Calculated properties

Formula	Functional	Remark	Result
zirconium substituting for molybdenum next to one hydrogen adatom in free-standing monolayer 2H-MoTe<sub>2</sub>	rev-vdW-DF2	the same atoms are lower as another defect; a lower bound, as the guest's own compounds aren't counted; not checked against measurements	formation energy when neutral (Mo-rich, with Zr from hcp Zr and H from H2 gas) -0.46 eV; formation energy when neutral (Te-rich, with Zr from hcp Zr and H from H2 gas) -1.00 eV
Nb on W's site beside C on S's site in free-standing monolayer 2H-WS2	r2SCAN+rVV10	a lower bound, as the guest's own compounds aren't counted; not checked against measurements	formation energy when neutral (W-rich, with Nb from bcc Nb and C from graphite) 1.94 eV; formation energy when neutral (S-rich, with Nb from bcc Nb and C from graphite) 0.66 eV
Pt_S defect in a free-standing 1T-SnS<sub>2</sub> monolayer	rev-vdW-DF2	not checked against measurements	formation energy when neutral (from fcc Pt and α-S) 1.68 eV
Si substitutional at the Se site of freestanding single-layer GaSe	rev-vdW-DF2	a lower bound, as the guest's own compounds aren't counted; not checked against measurements	formation energy when neutral (Ga-rich, with Si from diamond-structure Si) 1.57 eV; formation energy when neutral (Se-rich, with Si from diamond-structure Si) 2.63 eV
Al_W-V_Se defect pair in a free-standing 2H-WSe<sub>2</sub> monolayer	r2SCAN+rVV10	a lower bound, as the guest's own compounds aren't counted; not checked against measurements	formation energy when neutral (W-rich, with Al from fcc Al) 3.33 eV; formation energy when neutral (Se-rich, with Al from fcc Al) 2.52 eV
Ga_Mo in free-standing monolayer 2H-MoSe<sub>2</sub>	HSE06	a lower bound, as the guest's own compounds aren't counted; not checked against measurements	formation energy when neutral (Mo-rich, with Ga from solid Ga) 4.14 eV; formation energy when neutral (Se-rich, with Ga from solid Ga) 1.83 eV
free-standing InSe monolayer with an Sn adatom	r2SCAN+rVV10	not checked against measurements	formation energy when neutral (from α-Sn) 2.22 eV
free-standing hexagonal BN monolayer with one N atom replaced by Ag	rev-vdW-DF2	a lower bound, as the guest's own compounds aren't counted; not checked against measurements	formation energy when neutral (B-rich, with Ag from fcc Ag) 5.72 eV; formation energy when neutral (N-rich, with Ag from fcc Ag) 8.27 eV
Ni adatom adsorbed above the outer Se atomic plane of free-standing monolayer Janus 2H-WSSe	HSE06	a hybrid suits the metal reservoir poorly; not checked against measurements	formation energy when neutral (from fcc Ni) 2.13 eV
free-standing GaS monolayer with an Pt adatom	HSE06	a hybrid suits the metal reservoir poorly; not checked against measurements	formation energy when neutral (from fcc Pt) 1.88 eV
adatom of vanadium on free-standing monolayer 2H-MoS2	HSE06	a hybrid suits the metal reservoir poorly; not checked against measurements	formation energy when neutral (from bcc V) 1.97 eV
Pt_ads on free-standing monolayer penta-PdSe<sub>2</sub>	HSE06	the same atoms are lower as another defect; depends on the cell's size; a hybrid suits the metal reservoir poorly; not checked against measurements	formation energy when neutral (from fcc Pt) 1.84 eV